When manganese on the titanium site in Ti2ZrN3 (Immm) (25% Mn) is calculated with r2SCAN, the DOS within ~0.4 eV of E_F is 0.351 states/eV per atom, the spin polarization near the Fermi level is 4.12 %, the M_tot per cell is 4.567 μB and the largest single-site spin moment (m_max) is 4.166 μB.
We ran r2SCAN on LiC12 (P6/mmm) (remark: doubtful: it includes the strain energy of another functional's geometry) and found that its heat of formation is -0.12 eV/atom.
We ran PBEsol on the (010) surface of VW (Cmmm) (11.0 Å film) and found that its work function is 4.89 eV.
We ran HSE06@PBE on the (110) surface of 3C-SiC (F-43m) (7.7 Å film, hydrogen-capped) and found that its CBM depth below vacuum is 2.67 eV.
When a 2D form of MoSeTe (P6_3mc) (1 layer) is calculated with LDA, the hole effective mass (harmonic mean over directions) is 0.807 m₀.
We ran PBEsol on the (110) face of GaInPt (F-43m) (11.1 Å film) (remark: doubtful) and found that its DOS within ~0.2 eV of E_F is 0.482 states/eV per atom.
We ran LDA on the (010) surface of TiNiAl4 (Amm2) (3.9 Å film) and found that its calculated band-gap energy is 0.00 eV.
We ran r2SCAN on Zr substituting for V in TaVC (P-3m1) (1 in 8) and found that its unit cell dimension a is 3.041 angstrom, its lattice constant c is 9.581 angstrom, its doped-site bond distance d_avg, averaged over the 3 nearest neighbours is 2.232 angstrom and its relative variation of the volume per atom is 3.022 %.
We ran PBEsol on the (100) face of FeTeSe (Pmn2_1) (5.6 Å film) (remark: doubtful) and found that its mean nearest-neighbor separation is 2.264 angstrom, its z_max − z_min of the slab's atomic positions is 3.787 angstrom and its minimum nearest-neighbour distance is 2.170 angstrom.
We ran r2SCAN+rVV10 on a 2D form of 2H-tungsten ditelluride (P6_3/mmc) (3 layers) and found that its CBM depth below vacuum is 3.72 eV.
We ran PBE on the (11-20) face of AlAg (P-6m2) (7.4 Å film) and found that its mean nearest-neighbor separation is 2.708 angstrom, its z_max − z_min of the slab's atomic positions is 5.782 angstrom and its minimum nearest-neighbour distance is 2.677 angstrom.
We ran SevenNet-l3i5 (machine-learned potential) on WK2Br3Cl3 (Fmm2) and found that its V/N is 31.1 Å³/atom.
When a neutral In vacancy (4-fold site) in In2CS (R3m) (28-atom cell) is calculated with PBEsol (remark: doubtful: the moment doesn't fit the electron count, so bands are partly filled on this k-mesh), the M_tot per cell is 1.222 μB and the largest single-site spin moment (m_max) is 0.627 μB.
We ran PBEsol on the (110) face of chalcopyrite cadmium germanium phosphide (I-42d) (6.1 Å film) and found that its mean nearest-neighbor separation is 2.346 angstrom, its z_max − z_min of the slab's atomic positions is 4.827 angstrom and its minimum nearest-neighbour distance is 2.227 angstrom.
Measurements on MgO (Fm-3m) find a surface energy of 1.2 J/m² (single crystal, solid-vapour). When the (11-20) surface of h-MgO (P63/mmc) (5.2 Å film) is calculated with PBE+D4, the surface energy per unit area is 1.33 J/m2.
When GaAlTi2O6 (R3) is calculated with PBE+U, the magnetic moment is 0.20 μB/atom.
We ran PBEsol on tin on the antimony site in CuSrSb (P6_3/mmc) (1 in 8) and found that its DOS within ~0.4 eV of E_F is 0.184 states/eV per atom.
When a neutral tin monovacancy in SnMg2GeO6 (R3) (40-atom cell, from the pure elements) is calculated with PBE, the E_form is 9.82 eV.
We ran r2SCAN on the (111) face of AuCu3-type Pd3La (7.3 Å film) and found that its DOS within ~0.2 eV of E_F is 0.433 states/eV per atom.
We ran PET-OMat-S (machine-learned potential) on a neutral tin-on-germanium antisite defect in ordered Sn0.25Ge0.125Si0.625 (Amm2) (32-atom cell, from the pure elements) and found that its E_form is 0.53 eV.
When Ag2Sc (I4/mmm) is calculated with MS2, the DOS within ~0.4 eV of E_F is 0.392 states/eV per atom.
When W2MoO9 (Cmmm) is calculated with PBEsol (remark: doubtful: the gap is so narrow that the bands may be inverted), the m_e* is 0.23 m₀.
When Li4PH (C2/c) is calculated with r2SCAN, the calculated widest gap in the density of states around E_F is 1.536 eV and the calculated energy gap between occupied and unoccupied states is 1.536 eV.
We ran PBE+D3(BJ) on ordered MoSe1.25Te0.75 (P3m1) and found that its unit cell dimension a is 3.358 angstrom and its lattice constant c is 26.17 angstrom.
When the (101) face of NiCoSi4 (P4/mmm) (6.2 Å film) is calculated with PBEsol, the work function is 5.05 eV.
When a neutral germanium-on-phosphorus antisite defect in a sheet of MnP2GeSe6 (30-atom cell, from the pure elements) is calculated with SevenNet-0 (machine-learned potential), the E_form is -0.49 eV.
When the (10-10) face of Mg2Sn (magnesium stannide) (P-62m) (4.9 Å film) is calculated with LDA, the surface energy per unit area is 0.56 J/m2.
When the (010) surface of Ir3Pt (Pmmn) (3.8 Å film) is calculated with PBE (remark: doubtful: it includes the strain energy of another functional's geometry), the surface energy per unit area is 2.62 J/m2.
When Ga3PAs2 (Imm2) is calculated with LDA, the calculated band-gap energy is 0.44 eV.
When P substituting for Te (site 3 of 9) in Bi2Sb4Te9 (P1) (1 in 18) is calculated with PBE+D3(BJ), the ΔE_sub is 1.02 eV.
We ran HSE06+D3(BJ) on GeSi2N4 (Pm) and found that its calculated widest gap in the density of states around E_F is 5.074 eV and its calculated energy gap between occupied and unoccupied states is 5.074 eV.
When IrPtSi2 (P21/m) is calculated with PBE, the V/N is 14.9 Å³/atom.